Simulation summary

When a regular Si-Si bond with added N near the interface of SiO2 on Si(001) (model 2) (1.9 Å into the Si from interface 1) is calculated with TASK (remark: one site in one model; shallow levels aren't counted; the defect moves or rebonds away from this site; its rebonding leaves an atom further out short of a bond), the energetically favored charge state with E_F at the VBM of silicon is 1 e and the thermodynamically stable charge state for E_F at the Si CBM is -1 e.

When missing O atom near the interface of a HfSiO4 film on Si(001) (lower Si(001)/HfSiO4 interface (no. 2), 7.4 Å into the amorphous HfSiO4, site bonded to 1 Hf + 1 Si) is calculated with TASK (remark: one site in one model; shallow levels aren't counted; a lower structure may be missing), the energetically favored charge state with E_F at the VBM of silicon is 2 e and the thermodynamically stable charge state for E_F at the Si CBM is 0.00 e.

We ran DFT-HSE06 on an O vacancy near the interface of Hf0.5Zr0.5O2/SiO2 on Si(001) (0.1 Å into the amorphous Hf0.5Zr0.5O2 from interface 2, the first interface of SiO2 with Hf0.5Zr0.5O2, at a site bonded to 1 Si + 2 Zr) (remark: one site in one model; shallow levels aren't counted; the defect moves or rebonds away from this site; includes a wider rearrangement of the stack; a lower state of another sort isn't counted; a lower structure may be missing) and found that its energetically favored charge state with E_F at the VBM of silicon is 2 e and its thermodynamically stable charge state for E_F at the Si CBM is 0.00 e.

We ran TASK on missing N atom near the interface of a Si3N4 film on Si(001) (0.3 Å into the a-Si3N4 from interface 1) (remark: one site in one model; shallow levels aren't counted; the carrier is trapped on other atoms nearby; the defect moves or rebonds away from this site) and found that its energetically favored charge state with E_F at the VBM of silicon is 0.00 e and its thermodynamically stable charge state for E_F at the Si CBM is -1 e.

When interstitial H near the interface of Si4O5N2 on Si(001) (0.0 Å into the amorphous Si4O5N2 from interface 1, bonded to 1 Si at charge +1, bonded to 1 Si at charge -1) is calculated with DFT-HSE06 (remark: one site in one model; shallow levels aren't counted; includes a wider rearrangement of the stack; its rebonding leaves an atom further out short of a bond), the energetically favored charge state with E_F at the VBM of silicon is 1 e and the thermodynamically stable charge state for E_F at the Si CBM is -1 e.

We ran HISS on missing N atom near the interface of a Si2N2O film on Si(001) (z = 3.3 Å into a-Si2N2O (z = 0 at interface 1), bonding neighbors: 3 Si) (remark: one site in one model; shallow levels aren't counted) and found that its energetically favored charge state with E_F at the VBM of silicon is 1 e and its thermodynamically stable charge state for E_F at the Si CBM is -1 e.

When interstitial hydrogen near the interfaces of a ZrO2/SiO2 bilayer dielectric on Si(001) (a-ZrO2 region, 1.6 Å from interface 3 (second interface of SiO2 with ZrO2), 1×O at q = +1, 2×Zr at q = -1) is calculated with TASK (remark: one site in one model; shallow levels aren't counted; its depth differs with its charge), the energetically favored charge state with E_F at the VBM of silicon is 1 e and the thermodynamically stable charge state for E_F at the Si CBM is -1 e.